Simulation summary

compound  symmetry  system  method  remark  result
Ti5NbAl6  Immm  (001) surface, 17.8 Å film  PET-OMat-S (machine-learned potential)  -  γ$_{surf}$ 1.6 J/m^2
In2PSb  P21/m  (010) surface, 5.5 Å film  PET-OMAD-S (machine-learned potential)  -  γ$_{surf}$ 0.4 J/m^2
tetragonal Cu$_{5}$Al$_{4}$  I4/mmm  -  PET-MAD-S 1.6 (machine-learned potential)  -  B$_{0}$ 111 GPa
trigonal Sr$_{2}$CN$_{2}$F$_{2}$  P$\bar{3}$m1  O incorporated on the F sublattice, site fraction 1/8  DFT-LDA  -  calculated largest energy gap near the Fermi level 3.562 eV; calculated E$_{LUMO}$ − E$_{HOMO}$ 0.000 eV
tetragonal CaZrIr$_{2}$  P4/mmm  -  DFT-LDA  -  electronic density of states near the Fermi level (within about 0.4 eV) 0.379 states/eV per atom
trigonal Zr$_{2}$PtS$_{6}$  P$\bar{3}$m1  neutral Pt-site vacancy, vs. pure elements, 36 atoms/cell  rVV10  -  formation energy 3.7 eV
scheelite-type LuVO$_{4}$  -  C incorporated on the O sublattice, site fraction 1/16  HSE06 hybrid DFT  doubtful: differences from other cells or methods may come from unequal k-meshes, smearings or other settings  largest local spin magnetic moment μ$_{spin}$ 0.920 Bohr magnetons
hexagonal ZrS$_{2}$  P6$_{3}$mc  Cl incorporated on the S sublattice (site 1 of 2), site fraction 1/16  r²SCAN+D3(BJ)  -  substitution energy E$_{sub}$ -0.2 eV
tetragonal Nb$_{3}$Au$_{2}$  I4/mmm  (110) surface plane, 4.8 Å thick layer  r²SCAN+SOC  doubtful: it includes the strain energy of another functional's geometry  γ$_{surf}$ 1.7 J/m^2
La2AuP2O  C2/m  (110) surface, 4.0 Å film  MS1  -  IP 4.2 eV
monoclinic Zr$_{4}$Zn$_{2}$S  C2/m  (100) surface plane, 4.4 Å thick layer  r2SCAN meta-GGA  -  electronic density of states near the Fermi level (within about 0.2 eV) 1.043 states/eV per atom
monoclinic TiRuO$_{4}$  P2$_{1}$/c  (001) surface plane, 9.7 Å thick layer  TM  -  work function 5.6 eV
monoclinic Ag$_{3}$SbS$_{2}$Se$_{2}$  C2  -  HISS+SOC  -  calculated E$_{LUMO}$ − E$_{HOMO}$ 1.244 eV
orthorhombic Ca$_{2}$GaSi  Amm2  (110) surface plane, 8.9 Å thick layer  r2SCAN meta-GGA  -  electronic density of states near the Fermi level (within about 0.2 eV) 0.500 states/eV per atom
CeC$_{2}$  -  (110) thin film, around 10 Å in thickness  r2SCAN meta-GGA  -  electronic density of states near the Fermi level (within about 0.2 eV) 1.675 states/eV per atom
trigonal Fe$_{2}$Si  P$\bar{3}$m1  Os incorporated on the Fe sublattice (next to 8 Fe), site fraction 1/24  SCAN+rVV10  doubtful: it includes the strain energy of another functional's geometry  substitution energy E$_{sub}$ 3.3 eV
cubic Ti$_{3}$NbN  Pm$\bar{3}$m  neutral interstitial Nb, vs. pure elements, 35 atoms/cell  TM  doubtful: it includes the strain energy of another functional's geometry  formation energy 5.0 eV
monoclinic Bi$_{2}$Ge$_{2}$O$_{7}$  C2/m  (110) surface plane, 5.7 Å thick layer  HSE06 hybrid DFT  -  IP 7.3 eV
tetragonal CaYPt$_{2}$  P4/mmm  neutral Y on the Pt site, 32-atom simulation cell  DFT (PBEsol)  -  electronic density of states near the Fermi level (within about 0.4 eV) 0.491 states/eV per atom
trigonal Y$_{3}$IrAg$_{2}$  P$\bar{3}$m1  (10$\bar{1}$0) surface plane, 4.3 Å thick layer  PET-OMat-S (machine-learned potential)  -  γ$_{surf}$ 1.0 J/m^2
orthorhombic Ti$_{3}$ZnAl  Cmcm  (110) surface plane, 7.6 Å thick layer  DFT (PBEsol)  -  electronic density of states near the Fermi level (within about 0.2 eV) 1.178 states/eV per atom
tetragonal Rb$_{2}$ReFCl$_{5}$  I4mm  neutral Re-site vacancy, vs. pure elements, 36 atoms/cell  DFT (PBEsol)  doubtful: the cell's symmetry or starting geometry may have kept it from a lower structure  formation energy 5.6 eV
monoclinic CsSiTe$_{3}$  Cc  I incorporated on the Te sublattice (site 2 of 6), site fraction 1/24  HSE06 hybrid DFT  -  lattice parameter a 8.721 angstrom; cell parameter along the b axis 14.21 angstrom; unit-cell parameter c 13.67 angstrom; d$_{avg}$ (doped site to nearest atom) 2.517 angstrom; ΔV/V (per-atom volumes) 1.080 %
tetragonal SrMg$_{2}$Sn$_{2}$  P4/nmm  (100) surface plane, 9.5 Å thick layer  DFT (PBEsol)  -  electronic density of states near the Fermi level (within about 0.2 eV) 0.293 states/eV per atom